Computed values

r2SCAN+rVV10 run on BiSc₄Te₃ in I4/mmm finished: ΔE_f = -1.19 eV per atom
r2SCAN run on GeVTe₆ in C2/m finished: bulk modulus B = 16 GPa
r2SCAN run on Nb₂Ni₃Si Laves phase finished: G = 119 GPa, Young's modulus E = 304 GPa
r2SCAN run on FeB-type hafnium monosilicide, Ir in dilute solid solution finished: E_sol(Ir) = -0.78 eV, iridium solution energy E_sol at saturation = 0.99 eV, ΔV per Ir atom = 7.1 Å³
r2SCAN run on YAgSn in P63mc finished: G = 46 GPa, Young's modulus E = 115 GPa
r2SCAN+rVV10 run on antimony thiophosphate in P1̄ finished: G = 6 GPa, Young's modulus E = 15 GPa
r2SCAN+rVV10 run on Cd₄SeS₃(010) surface in Pmn2₁ finished: E_vac − E_VBM = 6.09 eV
r2SCAN run on Ca2Ga3 in Fdd2, (331) surface (remark: on the second side of (331), nearest to Ca) finished: H₂ dissociation barrier relative to the adsorbed molecule at the r2SCAN level = 0.10 eV, transition-state energy E_TS for dissociative adsorption of H₂ (r²SCAN) = -0.01 eV
r2SCAN run on Sr₄RhO₆ in R3̄c finished: atomic volume = 14.7 Å^3/atom
HSE06 run on Sr4BiO7 in P21 finished: computed direct gap E_g^dir = 2.40 eV
HSE06 run on In₂Se₂S in Cc finished: computed direct gap E_g^dir = 1.96 eV, computed band gap with SOC = 1.90 eV
HSE06 run on magnesium hafnate in R3̄ finished: magnetization M = 0.00 μB per atom
r2SCAN run on ScNi₃B₂ in Imma finished: ΔE_f = -0.56 eV per atom
r2SCAN run on ZrNb₅C₄ in C2/m, Bᵢ center finished: E_b of one added B atom = 1.71 eV, excess volume of the cell with one added B atom over the pristine cell = 5.0 Å³, change in total magnetic moment of the cell on adding one B atom = 0.00 μB
r2SCAN run on Li₃AgZn in P2₁/m finished: mass density = 4.11 g/cm^3, energy above the convex hull of competing phases = 17 meV per atom, cohesive energy E_c = 1.96 eV per atom, DOS at the Fermi level = 0.32 per eV per atom
r2SCANh run on Ag₂In₂Te₃Se in C2 finished: ΔE_f = -0.46 eV per atom
r2SCAN run on Hf₃GeO₈ in I4̄2m finished: electron polaron level depth (E_CBM − ε_pol) = 2.57 eV, E_ST (electron) = 0.90 eV, energy gain from electron self-localization on a metal or metalloid atom = 0.90 eV
QSGW with the vertex run on BeB₂C₂ in Pmmn finished: fundamental gap from vertex-corrected quasiparticle self-consistent GW = 1.64 eV, minimum direct band gap from QSGW with vertex corrections = 2.00 eV
r2SCAN run on ScZr₄S₈ in R3̄m finished: bulk modulus B = 66 GPa
r2SCAN+rVV10 run on VIn₃₁Sn₁₆Se₁₆(100) surface in P2 finished: specific surface energy = 0.66 J/m²
r2SCAN, with faces that a learned potential relaxed and DFT didn't run on V₃C in Cmcm finished: formation energy of a 5 nm nanoparticle from MLIP-relaxed slabs (no DFT relaxation) = -0.131 eV per atom
r2SCAN with the RPA's correction run on HfZrN in P3m1, neutral N vacancy finished: RPA-corrected nitrogen vacancy formation energy = 3.83 eV
r2SCAN run on CdIn₂Br₄(110) surface in Pbam finished: specific surface energy = 0.10 J/m²
r2SCAN run on barium metavanadate in C222 finished: high-frequency dielectric constant ε_∞ (r2SCAN) = 3.60
r2SCAN run on Gd₃GaN(100) surface in Pm3̄m finished: specific surface energy = 1.07 J/m²
r2SCAN+rVV10 run on cubic lanthanum titanium trioxide(210) surface finished: specific surface energy = 1.60 J/m²
r2SCAN run on CrTe₇S₇O₂₉(SO₃) in P1 finished: G = 20 GPa, Young's modulus E = 49 GPa
r2SCAN run on Hg₈Cd₇RhO₁₆(120) surface in C2/m finished: specific surface energy = 0.48 J/m²
r2SCAN run on Cu₁₆Zn₈Ge₈OS₃₁(111) surface in Cm finished: specific surface energy = 0.55 J/m²
r2SCAN+rVV10 run on Cd₃₂AsTe₃₁ in P4̄3m, spin-unpolarized finished: mass density = 5.76 g/cm^3, cohesive energy E_c = 2.40 eV per atom, DOS at the Fermi level = 0.196 per eV per atom
the study of a defect (r2SCAN+rVV10, against HSE06's band edges) run on beta-indium monoselenide, Znᵢ center finished: defect formation energy (DFE) with E_F at the center of the band gap, under defect-favoring growth conditions = 1.36 eV, interstitial E_f at E_F = E_g/2 (elemental chemical potential) = 1.01 eV
r2SCAN run on Sr₂Pt₇Al₁₂ in P6̄ finished: magnetization M = 0.00 μB per atom